crystal; symmetry; theory; energy of formation [eV per atom]; expt.
Sm2O2(CN2); P-3m1; r2SCAN; -2.34; -
NaSr4Ge3; I4/mcm, no. 140; r2SCAN; -0.58; -
AgAlTe2; Ibam, no. 72; r2SCAN+rVV10; -0.35; -
MgCd2ZnTe4; I-4, no. 82; r2SCAN; -0.68; -
Cu2AlBSe4; I-4, no. 82; r2SCAN+rVV10; -0.45; -
SrLa4Te5; I4/mmm; r2SCAN+rVV10; -1.87; -
Li2SiS3; Cmc21, no. 36; HSE06+D3; -1.22; -
ScNiSn; P-62m, no. 189; r2SCAN; -0.65; -
glaserite-type Tl2MoO4; P-3m1, no. 164; r2SCAN; -1.67; -
orthorhombic YbMnO3; -; r2SCAN+U; -2.82; -
Ca2Rh3Ga; R-3m; r2SCAN; -0.64; -
Hf3WN6; Cmc21, no. 36; r2SCAN; -1.45; -
Heusler MgNi2Sb; -; r2SCAN; -0.20; -
Y4In2O; P21/m, no. 11; r2SCAN; -1.30; -
CrZn5; Cmmm; r2SCAN; -0.01; -
Ti2MoIn; P4/mmm; r2SCAN; -0.29; -
CdI2-type YbI2; -; r2SCAN; -1.76; -
Zr3O3N2; Cmcm, no. 63; HSE06+D3; -2.79; -
PbTe2; R-3m, no. 166; optB86b-vdW; -0.02; -
La4Ga6O15; Ima2, no. 46; r2SCANh; -2.81; -
Cu2MgSiS4; I-42m, no. 121; r2SCAN+rVV10; -0.85; -
TbRhSb; Pnma, no. 62; r2SCAN; -1.13; -
B1 HfN; -; PBEsol; -1.88; formation enthalpy -88.2 kcal/mol (B1, 298 K)
Ba2AgTeO6; I4/m, no. 87; r2SCAN; -1.88; -